Calculated properties

compound	case	functional	remark	result
methylated amorphous SiO2 (a model of SiOCH), with 2.8 Si-CH3 and 1.4 OH per nm²	methoxo(methyl)bis(methylcyclopentadienyl)hafnium adsorbed, 1.45 nm² cell	transition-state theory on optB88-vdW//r2SCAN+rVV10	not checked against measurements; one patch of a glass that a learned potential made; the slab may have a lower form	Arrhenius parameter Ea of molecular desorption at 250 °C 1.22 eV; log10[k_des,mol (s⁻¹)] at 150 °C 5.9; log10[k_des,mol (s⁻¹)] at 250 °C 8.7; log10[k_des,mol (s⁻¹)] at 350 °C 10.5; log10[k_des,mol (s⁻¹)] at 450 °C 11.9
bare (0001) face of ruthenium	bis(ethylcyclopentadienyl)ruthenium adsorbed on a full inhibitor layer of aniline (bound by aniline → C6H6N* + ½ H2; 1.9 per nm²), less one molecule per cell,, lateral cell area: 1.57 nm²	transition-state theory on r2SCAN+rVV10	not checked against measurements; with estimated vibrations	Arrhenius parameter Ea of molecular desorption at 250 °C 2.25 eV; log10 of the attempt frequency for molecular desorption in s⁻¹ at 250 °C 18.5; log10[k_des,mol (s⁻¹)] at 150 °C -8.3; log10[k_des,mol (s⁻¹)] at 250 °C -3.2; log10[k_des,mol (s⁻¹)] at 350 °C 0.3
amorphous Si₃N₄ surface with 4.3 NH₂ nm⁻² and 4.3 NH nm⁻²	Mo(CO)6 adsorbed on a full inhibitor layer of benzotriazole (bound by benzotriazole + NH2* → C6H4N3* + NH3; 3.4 per nm²), lateral cell area: 1.16 nm²	transition-state theory on r2SCAN+rVV10	not checked against measurements; one patch of a glass that a learned potential made; the slab has a lower form; with estimated vibrations	Arrhenius parameter Ea of molecular desorption at 250 °C 0.53 eV; log10 of the attempt frequency for molecular desorption in s⁻¹ at 250 °C 16.4; log10[k_des,mol (s⁻¹)] at 150 °C 10.1; log10[k_des,mol (s⁻¹)] at 250 °C 11.3; log10[k_des,mol (s⁻¹)] at 350 °C 12.1
bare (110) face of molybdenum	MoCl5 adsorbed on a full inhibitor layer of butylamine (bound by BuNH2 → C4H10N* + ½ H2; 5.9 per nm²), less one molecule per cell,, lateral cell area: 1.54 nm²	transition-state theory on r2SCAN+rVV10	not checked against measurements; it binds more strongly between the inhibitors; the adsorbed precursor is ionized, so this holds only at about one per cell; with estimated vibrations	Arrhenius parameter Ea of molecular desorption at 400 °C 1.85 eV; log10 of the attempt frequency for molecular desorption in s⁻¹ at 400 °C 16.8; log10[k_des,mol (s⁻¹)] at 250 °C -1.0; log10[k_des,mol (s⁻¹)] at 400 °C 3.0; log10[k_des,mol (s⁻¹)] at 550 °C 5.5
a-HfO₂ with a surface OH coverage of 6.7 per nm²	MoCl5 adsorbed on a full inhibitor layer of butanethiol (bound by BuSH + OH* → C4H9S* + H2O; 3.3 per nm²), lateral cell area: 1.19 nm²	transition-state theory on optB88-vdW//r2SCAN+rVV10	not checked against measurements; one patch of a glass that a learned potential made; with estimated vibrations	Arrhenius parameter Ea of molecular desorption at 400 °C 1.60 eV; log10[k_des,mol (s⁻¹)] at 250 °C 3.6; log10[k_des,mol (s⁻¹)] at 400 °C 7.1; log10[k_des,mol (s⁻¹)] at 550 °C 9.2
bare TiN(100)	MoF6 adsorbed on a full inhibitor layer of 3-hexyne (bound by hexyne → C6H9* + ½ H2; 2.8 per nm²), 1.78 nm² cell	transition-state theory on optB88-vdW//r2SCAN+rVV10	not checked against measurements; its electronic state is in doubt; with estimated vibrations	Arrhenius parameter Ea of molecular desorption at 400 °C 3.11 eV; log10[k_des,mol (s⁻¹)] at 250 °C -13.2; log10[k_des,mol (s⁻¹)] at 400 °C -6.5; log10[k_des,mol (s⁻¹)] at 550 °C -2.3
bare (110) face of tungsten	tetrakis(ethylmethylamido)hafnium adsorbed on a full inhibitor layer of butanal (bound by butanal → C4H7O* + ½ H2; 4.0 per nm²), less one molecule per cell,, lateral cell area: 1.48 nm²	transition-state theory on r2SCAN+rVV10	not checked against measurements; with estimated vibrations	Arrhenius parameter Ea of molecular desorption at 250 °C 1.00 eV; log10 of the attempt frequency for molecular desorption in s⁻¹ at 250 °C 20.4; log10[k_des,mol (s⁻¹)] at 150 °C 8.5; log10[k_des,mol (s⁻¹)] at 250 °C 10.8; log10[k_des,mol (s⁻¹)] at 350 °C 12.3
a-Al₂O₃ with a surface OH coverage of 7.2 per nm²	MoOCl4 adsorbed on a full inhibitor layer of acetic acid (bound by AcOH + OH* → C2H3O2* + H2O; 5.4 per nm²), lateral cell area: 1.11 nm²	transition-state theory on r2SCAN+rVV10	not checked against measurements; one patch of a glass that a learned potential made; the reference layer relaxed to a lower form; the slab has a lower form; with estimated vibrations	Arrhenius parameter Ea of molecular desorption at 400 °C 0.97 eV; log10 of the attempt frequency for molecular desorption in s⁻¹ at 400 °C 17.5; log10[k_des,mol (s⁻¹)] at 250 °C 8.2; log10[k_des,mol (s⁻¹)] at 400 °C 10.3; log10[k_des,mol (s⁻¹)] at 550 °C 11.6
bare (111) face of copper	FC6H4NH2 adsorbed, lateral cell area: 0.88 nm²	transition-state theory on rev-vdW-DF2//r2SCAN+rVV10	this method missed its lab check on desorption	Arrhenius parameter Ea of molecular desorption at 250 °C 0.77 eV; log10[k_des,mol (s⁻¹)] at 150 °C 8.2; log10[k_des,mol (s⁻¹)] at 250 °C 10.0; log10[k_des,mol (s⁻¹)] at 350 °C 11.2; log10[k_des,mol (s⁻¹)] at 450 °C 12.0